Relaxed structures from a DFT study of an O vacancy near the interface of amorphous Al2O3 on amorphous SiO2

They can include metastable forms and reference structures, such as a clean host or a free molecule. Learned potentials proposed many of the starting structures, and made any amorphous part.

A reaction's end (Al52H2O148Si35), relaxed in r2SCAN:
237
Lattice="11 0 0 0 11 0 0 0 24.3453" pbc="T T T"
Al 2.406 8.403 0.047
Al 5.356 0.996 0.137
Al 2.513 2.921 0.14
O 2.887 6.346 0.194
Si 7.133 7.413 0.25
O 1.066 1.956 0.369
Si 8.904 5.145 0.407
O 4.212 8.691 0.36
O 4.086 2.168 0.511
Al 6.005 4.815 0.586
O 2.411 10.287 0.593
Al 0.912 0.212 0.74
Al 10.527 2.8 0.837
O 7.656 4.34 1.135
O 9.441 1.534 1.159
O 6.076 6.54 1.182
Al 9.846 7.76 1.24
O 8.09 8.307 1.254
O 9.55 6.031 1.642
Al 3.856 9.991 1.623
O 5.142 0.19 1.741
O 1.875 7.994 1.696
O 2.65 3.72 1.763
Al 2.393 6.31 1.935
O 5.444 4.113 2.081
Al 4.177 2.954 2.185
O 10.925 3.531 2.394
Al 8.507 1.26 2.547
O 0.63 10.858 2.484
O 10.514 8.535 2.604
Al 7.403 9.089 2.84
O 7.496 10.831 2.779
O 1.186 5.532 2.937
Al 5.442 6.771 2.925
O 5.785 8.468 2.945
Al 1.262 9.184 2.876
Al 7.138 4.104 3
Al 10.327 5.137 2.985
O 7.089 2.267 3.094
Al 1.525 3.686 3.191
O 3.696 6.424 3.189
O 3.071 9.868 3.184
Al 5.928 0.862 3.263
O 4.424 1.996 3.635
O 8.771 4.359 3.686
Al 0.327 0.878 3.892
O 9.604 1.353 3.943
O 1.667 1.994 3.877
O 6.384 5.609 3.935
O 8.369 8.366 4.091
O 10.163 6.258 4.317
Al 10.193 7.988 4.328
O 2.767 4.064 4.435
O 0.986 8.529 4.506
Al 3.867 10.271 4.693
O 5.548 10.838 4.683
Al 3.05 5.744 4.792
Al 3.159 2.332 4.991
Al 9.139 5.177 5.34
Al 9.404 2.384 5.373
O 10.877 3.311 5.41
O 0.249 10.895 5.417
O 2.991 0.524 5.597
O 3.557 8.778 5.607
O 4.428 5.676 5.831
Al 6.239 5.922 5.777
Al 7.899 8.211 5.823
O 8.021 6.377 6.027
Al 1.867 8.307 5.967
O 8.37 3.644 6.056
O 2.006 6.567 6.125
O 9.848 8.353 6.147
O 7.964 10.047 6.096
Al 6.493 0.038 6.237
O 6.111 7.713 6.163
Al 9.691 10.442 6.374
Al 1.583 0.138 6.569
O 9.493 1.252 6.709
O 6.558 1.671 6.653
O 3.533 2.946 6.691
O 10.304 5.453 6.717
Al 4.723 8.497 6.884
Al 10.964 3.895 7.042
O 6.124 4.593 7.069
Al 7.146 3.164 7.199
O 5.568 9.989 7.242
Al 4.355 4.521 7.286
O 1.671 9.503 7.333
Al 9.795 6.872 7.593
O 1.25 1.444 7.681
O 1.54 4.207 7.678
Al 1.835 5.918 7.842
O 10.096 10.46 8.108
Al 2.507 2.782 8.245
Al 10.487 1.293 8.311
O 3.541 5.838 8.341
O 10.124 3.104 8.432
O 0.449 6.959 8.431
O 8.64 8.078 8.365
O 3.968 8.732 8.504
O 8.747 5.679 8.787
O 7.393 3.284 9.009
O 4.259 3.579 8.995
Al 2.404 9.365 8.998
Al 5.668 9.598 8.983
Al 8.875 9.663 9.079
O 7.29 10.368 9.277
Al 7.685 6.968 9.354
Al 9.003 4.053 9.451
O 6.166 7.898 9.588
O 5.049 0.095 9.745
O 1.9 2.694 9.93
Al 5.839 3.621 9.859
O 2.423 10.834 9.955
O 10.815 0.947 10.117
Al 3.701 5.297 10.135
O 1.725 5.421 10.148
Al 0.666 6.86 10.21
O 1.88 8.188 10.286
O 5.606 5.265 10.409
Al 6.679 0.572 10.561
O 9.571 9.654 10.645
Al 1.551 1.191 10.791
O 8.33 0.948 11.032
Si 9.726 0.159 11.139
O 5.99 2.403 11.148
O 9.695 4.192 11.061
O 3.976 6.837 11.12
O 7.737 6.769 11.091
Al 4.004 10.804 11.126
Al 5.833 6.961 11.215
O 10.309 7.194 11.153
Al 1.479 3.926 11.268
Si 2.904 7.957 11.609
O 3.28 4.125 11.682
O 3.666 9.293 11.877
O 5.761 10.911 11.983
O 3.055 0.955 12.073
Si 9.008 7.141 12.078
O 0.909 2.303 12.168
O 7.536 4.07 12.436
O 10.553 0.166 12.553
Si 9.147 3.951 12.589
O 0.882 4.929 12.595
Si 6.392 2.983 12.671
O 1.953 7.36 12.75
O 5.985 7.758 12.786
O 9.396 2.393 12.927
H 9.138 6.055 13.001
O 8.527 8.375 13.03
Si 10.773 1.661 13.167
Si 3.63 4.018 13.289
O 5.228 3.863 13.361
Si 6.027 0.25 13.545
O 6.766 1.702 13.587
Si 1.591 5.978 13.557
Si 3.182 1.097 13.707
Si 7.061 8.438 13.77
O 3.03 2.68 14.007
O 9.586 4.589 14.028
O 3.017 5.309 14.053
O 4.579 0.484 14.223
O 6.827 10.02 14.167
O 2.064 0.212 14.456
H 9.769 3.932 14.707
O 0.014 1.653 14.763
O 0.643 6.442 14.763
O 7.098 7.717 15.226
Si 0.982 0.639 15.583
Si 10.993 6.548 16.219
O 0.212 10.373 16.173
O 9.868 5.419 16.537
O 10.304 7.998 16.456
O 1.708 1.408 16.773
Si 6.895 7.849 16.819
O 5.417 7.318 17.219
O 1.186 6.361 17.282
Si 10.669 9.336 17.285
O 7.119 9.426 17.274
O 8.173 1.199 17.618
O 7.809 6.729 17.55
O 1.722 3.812 17.653
Si 8.859 5.541 17.806
O 3.239 8.373 17.926
O 8.216 4.03 17.996
Si 1.838 2.28 18.102
O 9.447 9.982 18.1
Si 7.965 10.595 18.078
Si 1.882 5.298 18.256
O 3.443 5.732 18.287
Si 4.248 7.153 18.288
O 0.719 8.964 18.438
Si 8.02 2.528 18.612
O 3.281 2.007 18.787
O 9.736 6.122 19.046
Si 2.209 9.007 18.992
O 0.729 1.802 19.207
O 6.526 2.298 19.233
O 2.579 10.537 19.251
O 7.257 10.766 19.538
O 1.121 5.266 19.697
O 4.751 7.298 19.842
Si 3.312 0.813 19.885
O 9.053 2.419 19.88
Si 6.322 0.957 20.145
O 4.812 0.426 20.197
Si 10.687 5.753 20.304
O 2.353 8.118 20.34
Si 0.795 1.423 20.802
O 9.749 4.698 21.082
Si 3.687 7.529 21.054
O 10.993 0.1 21.238
O 2.388 1.276 21.159
Si 9.573 3.135 21.253
O 0.02 6.825 21.427
O 0.056 2.589 21.636
O 6.622 1.324 21.66
O 3.393 6.199 21.91
O 4.312 8.635 22.05
O 9.938 8.983 22.119
O 8.527 2.867 22.451
Si 10.133 10.528 22.508
Si 0.031 7.89 22.625
O 8.706 0.256 22.697
Si 7.713 1.516 22.82
O 1.543 8.374 22.923
O 2.5 4.074 23.24
Si 3.439 5.371 23.296
Si 5.066 9.148 23.349
O 5.131 10.719 23.371
O 6.481 8.364 23.504
O 4.969 4.912 23.6
O 8.013 6.231 23.878
O 10.873 10.548 23.925
O 10.505 7.39 24.069
O 6.887 1.716 24.191
O 10.02 4.172 24.215

A reaction's end (Al52H2O148Si35), relaxed in r2SCAN:
237
Lattice="11 0 0 0 11 0 0 0 24.3453" pbc="T T T"
Al 2.378 8.405 0.048
Al 5.349 0.993 0.137
Al 2.49 2.899 0.145
O 2.862 6.334 0.203
Si 7.114 7.409 0.243
O 1.037 1.94 0.37
Si 8.889 5.147 0.409
O 4.186 8.692 0.367
O 4.067 2.153 0.509
Al 5.984 4.809 0.577
O 2.382 10.287 0.602
Al 0.876 0.202 0.766
Al 10.507 2.798 0.846
O 7.638 4.342 1.132
O 9.432 1.524 1.179
O 6.054 6.536 1.172
Al 9.836 7.759 1.232
O 8.075 8.304 1.245
O 9.537 6.033 1.643
Al 3.833 9.995 1.623
O 5.131 0.183 1.742
O 1.847 7.987 1.694
O 2.623 3.691 1.771
Al 2.369 6.305 1.936
O 5.424 4.101 2.07
Al 4.16 2.941 2.182
O 10.905 3.532 2.401
O 0.613 10.842 2.511
Al 8.5 1.258 2.572
O 10.503 8.518 2.609
Al 7.397 9.084 2.833
O 7.487 10.827 2.787
Al 5.418 6.767 2.911
O 5.784 8.457 2.95
Al 1.247 9.17 2.886
Al 7.122 4.102 2.992
Al 10.306 5.138 2.99
O 1.176 5.525 2.955
O 7.075 2.264 3.098
Al 1.501 3.667 3.201
O 3.672 6.425 3.181
O 3.06 9.846 3.19
Al 5.918 0.854 3.266
O 4.41 1.982 3.633
O 8.747 4.379 3.683
Al 0.312 0.85 3.928
O 1.648 1.973 3.89
O 6.358 5.606 3.916
O 9.594 1.341 3.971
O 8.371 8.373 4.09
O 10.156 6.255 4.329
Al 10.183 7.982 4.339
O 2.746 4.052 4.438
O 0.969 8.526 4.525
Al 3.859 10.252 4.697
O 5.54 10.813 4.681
Al 3.008 5.741 4.778
Al 3.148 2.316 4.985
Al 9.121 5.175 5.346
Al 9.412 2.348 5.42
O 10.875 3.3 5.402
O 0.236 10.871 5.462
O 2.986 0.508 5.599
O 3.547 8.775 5.636
Al 6.209 5.925 5.747
O 4.398 5.686 5.801
Al 7.869 8.198 5.799
O 7.989 6.373 6.004
Al 1.858 8.301 5.986
O 8.375 3.627 6.053
O 1.984 6.563 6.14
O 7.965 10.018 6.118
Al 6.494 0.008 6.226
O 6.088 7.711 6.162
O 9.827 8.329 6.196
Al 9.684 10.399 6.47
Al 1.589 0.127 6.587
O 6.552 1.648 6.603
O 9.492 1.208 6.749
O 3.536 2.931 6.675
O 10.293 5.468 6.726
Al 4.713 8.492 6.916
Al 10.997 3.922 7.01
O 6.096 4.576 7.004
Al 7.106 3.151 7.141
Al 4.335 4.529 7.245
O 5.588 9.971 7.26
O 1.672 9.494 7.362
Al 9.823 6.905 7.62
O 1.27 1.436 7.699
O 1.569 4.217 7.662
Al 1.853 5.927 7.879
Al 2.525 2.781 8.235
O 10.118 10.469 8.22
Al 10.512 1.302 8.339
O 3.576 5.874 8.313
O 10.141 3.097 8.352
O 0.465 6.969 8.457
O 3.98 8.746 8.549
O 8.795 8.114 8.565
O 8.715 5.681 8.742
O 7.359 3.288 8.938
O 4.25 3.602 8.962
Al 2.408 9.379 9.028
Al 5.703 9.604 9.002
Al 8.989 4.025 9.323
Al 8.946 9.704 9.293
O 7.319 10.364 9.334
Al 7.746 6.986 9.402
O 6.215 7.901 9.606
O 5.051 0.152 9.673
Al 5.832 3.639 9.814
O 1.93 2.723 9.923
O 2.42 10.865 9.967
Al 3.727 5.319 10.101
O 1.769 5.449 10.088
O 10.846 1.05 10.193
Al 0.671 6.863 10.237
O 1.873 8.207 10.334
O 5.607 5.272 10.381
Al 6.667 0.669 10.465
Al 1.585 1.253 10.826
O 8.286 1.288 10.818
O 9.825 4.105 10.855
O 9.502 9.929 10.917
O 5.932 2.426 11.106
O 7.75 6.691 11.123
O 3.992 6.847 11.109
Al 4.03 10.845 11.073
Si 9.628 0.498 11.21
Al 1.492 3.976 11.225
Al 5.85 6.945 11.197
O 10.308 7.186 11.204
Si 2.95 7.985 11.618
O 3.299 4.144 11.663
O 3.74 9.318 11.816
O 5.828 10.922 11.89
O 3.082 0.961 12.072
Si 9.066 6.769 12.148
O 0.958 2.427 12.195
O 7.649 3.994 12.257
Si 9.217 4.464 12.342
O 0.89 5.075 12.495
Si 6.478 2.978 12.594
O 10.068 0.821 12.731
O 2.068 7.428 12.835
O 6.016 7.727 12.772
Si 3.706 4 13.247
Si 10.772 2.166 13.318
O 5.32 3.884 13.295
O 8.615 7.86 13.274
Si 6.145 0.204 13.449
O 9.849 3.467 13.448
O 6.865 1.678 13.493
Si 1.648 6.01 13.543
Si 3.281 1.064 13.706
Si 7.117 8.327 13.774
O 3.185 2.653 14.006
O 3.039 5.262 14.027
O 7.022 9.966 13.983
O 4.694 0.409 14.153
O 2.146 0.219 14.47
O 0.637 6.387 14.729
O 0.188 1.829 14.835
H 6.934 5.721 15.117
O 6.942 7.732 15.274
H 6.338 4.356 15.402
O 7.178 4.821 15.365
Si 1.052 0.688 15.576
O 0.188 10.448 16.104
Si 10.986 6.551 16.186
O 9.803 5.477 16.44
O 10.367 8.037 16.386
O 1.818 1.329 16.822
Si 6.845 7.886 16.881
Si 10.678 9.388 17.214
O 1.159 6.318 17.26
O 5.399 7.295 17.292
O 7.056 9.473 17.28
O 8.153 1.223 17.602
O 7.827 6.813 17.578
O 1.706 3.769 17.658
Si 8.83 5.557 17.743
O 3.204 8.348 17.932
O 8.215 4.053 18.017
O 9.422 9.986 18.016
Si 1.863 2.245 18.129
Si 7.953 10.624 18.063
Si 1.853 5.262 18.248
O 3.413 5.704 18.286
Si 4.202 7.129 18.326
O 0.718 9.05 18.388
Si 8.017 2.548 18.607
O 3.299 2.026 18.851
O 9.755 6.104 18.977
Si 2.191 9.024 18.987
O 0.746 1.75 19.22
O 6.525 2.312 19.238
O 2.621 10.531 19.275
O 7.283 10.787 19.542
O 1.103 5.249 19.694
Si 3.331 0.811 19.926
O 9.054 2.405 19.872
O 4.686 7.283 19.879
O 4.834 0.424 20.224
Si 6.338 0.97 20.152
Si 10.658 5.748 20.269
O 2.292 8.126 20.338
Si 0.803 1.419 20.826
O 9.706 4.703 21.047
Si 3.612 7.533 21.077
O 2.392 1.257 21.197
Si 9.574 3.136 21.237
O 10.989 0.117 21.302
O 10.982 6.822 21.398
O 0.071 2.623 21.61
O 6.634 1.339 21.666
O 3.325 6.197 21.925
O 4.252 8.638 22.068
O 9.92 8.979 22.116
O 8.553 2.851 22.455
Si 10.114 10.515 22.545
Si 0.004 7.872 22.611
O 8.687 0.24 22.735
Si 7.716 1.518 22.835
O 1.516 8.354 22.921
O 2.474 4.058 23.251
Si 3.406 5.36 23.304
Si 5.038 9.144 23.352
O 5.124 10.715 23.373
O 6.45 8.351 23.496
O 4.942 4.911 23.593
O 7.995 6.226 23.875
O 10.834 10.497 23.975
O 10.478 7.368 24.055
O 6.875 1.729 24.195
O 10.005 4.169 24.223

A reaction's end (Al52H2O148Si35), relaxed in r2SCAN:
237
Lattice="11 0 0 0 11 0 0 0 24.3453" pbc="T T T"
Al 5.346 0.998 0.141
Al 2.486 2.904 0.147
Al 2.383 8.411 0.059
O 2.862 6.339 0.209
Si 7.111 7.412 0.248
O 1.034 1.944 0.369
Si 8.883 5.148 0.413
O 4.19 8.698 0.372
O 4.064 2.158 0.51
Al 5.976 4.813 0.582
O 2.387 10.291 0.606
Al 0.879 0.205 0.766
Al 10.502 2.798 0.847
O 7.631 4.344 1.131
O 9.423 1.526 1.175
O 6.051 6.539 1.176
Al 9.828 7.763 1.246
O 8.069 8.308 1.252
O 9.533 6.035 1.645
Al 3.835 9.998 1.632
O 5.13 0.188 1.744
O 1.847 7.992 1.702
O 2.62 3.694 1.772
Al 2.365 6.309 1.943
O 5.419 4.103 2.074
Al 4.155 2.943 2.187
O 10.9 3.531 2.401
O 0.61 10.843 2.509
Al 8.496 1.258 2.572
O 10.498 8.522 2.619
Al 7.39 9.086 2.842
O 7.483 10.827 2.79
Al 5.413 6.769 2.919
Al 1.244 9.172 2.895
Al 7.117 4.103 2.996
Al 10.302 5.138 2.992
O 1.168 5.525 2.95
O 5.775 8.461 2.951
O 7.072 2.265 3.097
Al 1.496 3.668 3.202
O 3.668 6.424 3.188
O 3.057 9.85 3.195
Al 5.915 0.856 3.271
O 4.408 1.984 3.635
O 8.743 4.381 3.679
Al 0.31 0.85 3.928
O 1.647 1.973 3.886
O 6.355 5.606 3.92
O 9.592 1.34 3.968
O 8.363 8.363 4.093
O 10.153 6.251 4.333
Al 10.18 7.979 4.346
O 2.741 4.053 4.437
O 0.968 8.519 4.529
Al 3.857 10.248 4.704
O 5.537 10.813 4.683
Al 3.008 5.739 4.789
Al 3.143 2.315 4.986
Al 9.118 5.168 5.348
Al 9.409 2.338 5.422
O 10.872 3.291 5.403
O 0.234 10.867 5.458
O 2.981 0.506 5.598
O 3.542 8.766 5.633
O 4.397 5.681 5.809
Al 6.209 5.917 5.754
Al 7.866 8.192 5.805
O 8.368 3.618 6.045
O 7.989 6.367 6.014
Al 1.853 8.294 5.992
O 1.981 6.557 6.146
O 7.96 10.012 6.119
Al 6.489 0.003 6.232
O 6.085 7.702 6.16
O 9.823 8.327 6.194
Al 9.681 10.389 6.468
Al 1.585 0.123 6.586
O 6.551 1.642 6.613
O 9.49 1.197 6.747
O 3.529 2.928 6.672
O 10.289 5.456 6.728
Al 4.706 8.478 6.913
Al 10.993 3.91 7.013
O 6.095 4.568 7.007
Al 7.111 3.146 7.148
Al 4.333 4.52 7.252
O 5.576 9.959 7.253
O 1.668 9.491 7.361
Al 9.815 6.891 7.622
O 1.266 1.429 7.699
O 1.563 4.21 7.664
Al 1.845 5.919 7.889
Al 2.523 2.776 8.238
O 10.113 10.456 8.218
Al 10.51 1.289 8.34
O 10.134 3.081 8.349
O 3.568 5.861 8.321
O 0.457 6.971 8.452
O 3.97 8.731 8.543
O 8.778 8.099 8.553
O 8.721 5.666 8.759
O 7.367 3.286 8.941
O 4.248 3.584 8.954
Al 2.403 9.375 9.028
Al 5.694 9.588 8.996
Al 9.003 4.009 9.345
Al 8.936 9.689 9.284
O 7.31 10.35 9.317
Al 7.734 6.969 9.398
O 6.204 7.888 9.598
O 5.042 0.131 9.663
Al 5.832 3.632 9.81
O 1.915 2.723 9.922
O 2.418 10.861 9.966
Al 3.713 5.309 10.11
O 1.75 5.454 10.088
O 10.849 1.034 10.191
Al 0.657 6.867 10.232
O 1.863 8.207 10.336
Al 6.659 0.66 10.445
O 5.593 5.266 10.373
Al 1.588 1.25 10.825
O 8.289 1.27 10.783
O 9.927 4.111 10.842
O 9.495 9.911 10.908
O 5.905 2.39 11.078
O 7.735 6.688 11.121
O 3.98 6.845 11.114
Al 4.031 10.837 11.07
Si 9.624 0.481 11.197
Al 1.451 3.978 11.219
Al 5.838 6.938 11.194
O 10.297 7.184 11.202
O 3.282 4.151 11.647
Si 2.938 7.984 11.621
O 3.727 9.317 11.823
O 5.838 10.9 11.875
O 7.689 3.91 12.041
O 3.095 0.969 12.061
Si 9.055 6.753 12.139
O 0.954 2.412 12.2
Si 9.22 4.45 12.306
Si 6.499 2.976 12.544
O 0.889 5.065 12.521
O 10.053 0.807 12.722
O 2.055 7.43 12.84
O 6.009 7.729 12.766
O 5.361 3.925 13.215
Si 3.745 4.019 13.219
Si 10.759 2.151 13.306
O 8.611 7.837 13.277
Si 6.161 0.203 13.429
O 9.825 3.449 13.43
O 6.88 1.68 13.454
Si 1.666 6.003 13.548
Si 3.307 1.082 13.691
Si 7.113 8.32 13.767
O 3.237 2.671 13.988
O 3.071 5.275 14.01
O 7.032 9.962 13.976
O 4.713 0.409 14.138
O 2.163 0.248 14.457
O 7.674 4.78 14.691
O 0.169 1.822 14.828
O 0.664 6.363 14.756
H 7.196 5.587 14.915
H 8.506 4.839 15.178
O 6.938 7.724 15.271
Si 1.061 0.696 15.559
O 0.219 10.438 16.087
Si 0.008 6.56 16.2
O 10.372 8.036 16.391
O 9.808 5.482 16.471
O 1.814 1.344 16.81
Si 6.84 7.889 16.871
Si 10.689 9.399 17.204
O 1.151 6.326 17.301
O 5.402 7.299 17.306
O 7.066 9.472 17.278
O 8.154 1.242 17.589
O 7.821 6.796 17.559
O 1.696 3.776 17.665
Si 8.851 5.584 17.801
O 3.197 8.34 17.93
O 8.214 4.077 17.998
O 9.43 10.01 17.99
Si 7.957 10.639 18.047
Si 1.861 2.248 18.122
Si 1.857 5.26 18.27
O 3.414 5.702 18.304
Si 4.201 7.13 18.335
O 0.715 9.059 18.39
Si 8.015 2.562 18.596
O 3.296 2.032 18.845
O 9.765 6.144 19.017
Si 2.19 9.026 18.985
O 0.745 1.743 19.208
O 6.527 2.328 19.231
O 2.632 10.532 19.261
O 7.289 10.803 19.526
O 1.103 5.237 19.714
Si 3.333 0.814 19.917
O 9.058 2.431 19.854
O 4.683 7.292 19.887
Si 6.341 0.982 20.142
O 4.838 0.435 20.212
Si 10.672 5.75 20.306
O 2.289 8.134 20.34
Si 0.802 1.423 20.815
O 9.694 4.711 21.055
Si 3.608 7.542 21.085
O 2.39 1.252 21.187
Si 9.578 3.14 21.232
O 10.971 0.135 21.295
O 0.005 6.811 21.438
O 0.083 2.642 21.588
O 6.64 1.346 21.655
O 3.321 6.205 21.93
O 4.252 8.647 22.071
O 9.937 8.981 22.108
O 8.57 2.832 22.451
Si 10.111 10.518 22.542
Si 0.017 7.885 22.63
O 8.673 0.221 22.737
Si 7.715 1.51 22.833
O 1.53 8.367 22.928
O 2.471 4.065 23.254
Si 3.403 5.366 23.309
Si 5.039 9.15 23.357
O 5.129 10.72 23.372
O 6.449 8.353 23.498
O 4.94 4.917 23.594
O 7.997 6.234 23.878
O 10.839 10.51 23.965
O 10.485 7.393 24.072
O 6.871 1.734 24.187
O 9.998 4.171 24.223

A reaction's end (Al52H2O148Si35), relaxed in r2SCAN:
237
Lattice="11 0 0 0 11 0 0 0 24.3453" pbc="T T T"
Al 2.394 8.379 0.05
Al 5.346 0.979 0.14
Al 2.498 2.901 0.154
O 2.874 6.317 0.202
Si 7.126 7.396 0.247
O 1.054 1.93 0.375
Si 8.899 5.131 0.413
O 4.201 8.666 0.354
O 4.072 2.148 0.519
Al 5.995 4.797 0.578
O 2.406 10.262 0.599
Al 0.907 0.185 0.749
Al 10.517 2.783 0.84
O 7.645 4.326 1.131
O 9.429 1.517 1.156
O 6.063 6.522 1.173
Al 9.845 7.741 1.244
O 8.086 8.289 1.252
O 9.549 6.014 1.649
Al 3.853 9.961 1.625
O 5.133 0.168 1.745
O 1.852 7.963 1.694
O 2.628 3.692 1.785
Al 2.372 6.279 1.942
O 5.429 4.094 2.073
Al 4.164 2.936 2.191
O 10.915 3.521 2.392
Al 8.501 1.246 2.55
O 0.632 10.823 2.493
O 10.508 8.507 2.619
Al 7.396 9.07 2.832
O 7.493 10.813 2.784
Al 5.41 6.755 2.912
O 5.777 8.448 2.93
Al 1.255 9.146 2.889
Al 7.117 4.089 2.994
Al 10.307 5.115 3.004
O 1.177 5.516 2.979
O 7.079 2.249 3.09
Al 1.498 3.66 3.223
O 3.667 6.412 3.195
O 3.062 9.82 3.187
Al 5.922 0.838 3.268
O 4.418 1.976 3.64
O 8.74 4.362 3.679
Al 0.325 0.832 3.903
O 9.615 1.343 3.935
O 1.651 1.967 3.91
O 6.346 5.597 3.925
O 8.367 8.353 4.088
O 10.147 6.24 4.337
Al 10.184 7.964 4.346
O 2.748 4.048 4.46
O 0.98 8.492 4.528
Al 3.855 10.229 4.693
O 5.536 10.774 4.664
Al 2.981 5.745 4.806
Al 3.164 2.31 4.997
O 10.845 3.39 5.323
Al 9.407 2.379 5.363
Al 9.109 5.169 5.352
O 0.26 10.848 5.429
O 3.005 0.499 5.599
O 3.541 8.764 5.648
O 4.372 5.723 5.831
Al 6.193 5.931 5.751
Al 7.869 8.186 5.801
O 8.345 3.622 6.034
O 7.976 6.364 6.016
Al 1.851 8.286 6.006
O 7.959 10.009 6.101
O 1.954 6.556 6.205
O 6.085 7.72 6.156
O 9.819 8.325 6.191
Al 6.484 10.985 6.208
Al 9.684 10.404 6.403
O 6.513 1.637 6.513
Al 1.599 0.114 6.573
O 9.505 1.209 6.662
O 3.54 2.937 6.689
O 10.258 5.473 6.758
Al 0.03 3.948 6.95
Al 4.715 8.495 6.925
O 6.07 4.576 6.989
Al 7.05 3.13 7.081
Al 4.312 4.558 7.268
O 5.595 9.972 7.281
O 1.681 9.493 7.37
O 1.281 1.438 7.667
O 1.574 4.232 7.667
Al 9.793 6.902 7.651
Al 1.814 5.939 7.989
O 10.109 10.472 8.141
Al 2.521 2.786 8.23
O 10.145 3.079 8.218
Al 10.516 1.297 8.274
O 3.556 5.893 8.364
O 0.4 6.982 8.534
O 8.745 8.09 8.565
O 4 8.738 8.566
O 8.718 5.671 8.848
O 7.332 3.237 8.873
O 4.265 3.631 8.972
Al 2.427 9.386 9.031
Al 5.718 9.599 9.03
Al 8.967 3.954 9.189
Al 8.936 9.71 9.205
O 7.329 10.397 9.331
Al 7.777 6.983 9.544
O 5.068 0.115 9.742
O 6.249 7.929 9.711
Al 5.852 3.662 9.805
O 1.939 2.733 9.916
O 2.43 10.873 9.964
O 10.835 1.036 10.126
Al 3.76 5.351 10.131
O 1.706 5.483 10.126
Al 0.614 6.93 10.33
O 1.88 8.223 10.328
O 5.653 5.307 10.397
Al 6.673 0.642 10.545
O 9.719 3.643 10.7
Al 1.563 1.25 10.79
O 9.6 9.858 10.779
O 8.288 1.167 10.994
O 5.962 2.448 11.102
O 4 6.873 11.145
Al 4.017 10.855 11.121
Si 9.682 0.398 11.183
Al 1.54 3.966 11.244
O 7.791 6.753 11.292
Al 5.859 6.991 11.295
O 10.322 7.309 11.403
O 3.34 4.187 11.64
Si 2.933 8.002 11.63
O 3.689 9.345 11.877
O 5.784 10.976 11.993
O 3.073 1.022 12.053
Si 9.209 4.136 12.142
H 9.754 5.435 12.093
O 0.95 2.392 12.17
O 7.597 4.093 12.256
Si 9.005 7.225 12.351
Si 6.459 3.031 12.593
O 0.957 4.982 12.579
O 10.26 0.603 12.684
O 1.987 7.425 12.786
O 5.927 7.822 12.855
O 8.421 8.615 13.002
Si 3.712 4.085 13.245
Si 10.789 2.019 13.287
O 9.714 3.195 13.338
O 5.31 3.91 13.315
Si 6.043 0.364 13.545
O 6.872 1.771 13.525
Si 1.672 6.015 13.56
Si 3.191 1.198 13.682
O 9.058 6.327 13.736
Si 6.992 8.571 13.799
O 3.047 2.785 13.965
O 3.13 5.389 14.003
O 4.613 0.674 14.213
O 6.725 10.118 14.264
O 2.1 0.274 14.42
H 8.643 6.747 14.501
O 0.126 1.787 14.845
O 0.755 6.384 14.811
O 7.127 7.793 15.24
Si 1.033 0.673 15.575
O 0.223 10.401 16.107
Si 0.026 6.527 16.221
O 10.365 8.001 16.404
O 9.847 5.438 16.469
O 1.808 1.333 16.806
Si 6.896 7.863 16.844
O 5.431 7.285 17.225
Si 10.699 9.356 17.224
O 1.157 6.325 17.344
O 7.093 9.43 17.323
O 7.838 6.74 17.534
O 8.177 1.198 17.609
O 1.727 3.766 17.668
Si 8.874 5.529 17.773
O 3.242 8.332 17.906
O 8.22 4.027 17.973
O 9.457 9.974 18.031
Si 1.872 2.235 18.121
Si 7.981 10.6 18.08
Si 1.884 5.249 18.28
O 3.445 5.693 18.283
Si 4.248 7.116 18.287
O 0.745 9.009 18.389
Si 8.031 2.528 18.6
O 3.307 2.003 18.84
O 9.766 6.077 19.017
Si 2.226 8.993 18.969
O 0.753 1.736 19.207
O 6.541 2.296 19.233
O 2.642 10.505 19.251
O 7.311 10.778 19.558
O 1.133 5.211 19.728
O 4.739 7.269 19.843
Si 3.343 0.785 19.911
O 9.069 2.421 19.865
O 4.848 0.407 20.212
Si 6.351 0.957 20.153
Si 10.691 5.721 20.302
O 2.341 8.095 20.318
Si 0.808 1.392 20.81
O 9.736 4.687 21.088
Si 3.669 7.511 21.051
O 2.397 1.218 21.18
Si 9.591 3.118 21.248
O 10.975 0.097 21.269
O 0.014 6.81 21.414
O 0.087 2.594 21.608
O 6.637 1.335 21.667
O 3.372 6.184 21.915
O 4.301 8.62 22.041
O 9.934 8.96 22.119
O 8.571 2.819 22.461
Si 10.119 10.501 22.53
Si 0.026 7.865 22.622
O 8.683 0.208 22.729
Si 7.721 1.494 22.838
O 1.54 8.347 22.918
O 2.488 4.051 23.25
Si 3.426 5.35 23.298
Si 5.055 9.129 23.344
O 5.125 10.701 23.373
O 6.471 8.345 23.501
O 4.958 4.894 23.592
O 8.012 6.217 23.88
O 10.86 10.509 23.946
O 10.503 7.368 24.069
O 6.877 1.707 24.196
O 10.015 4.158 24.219
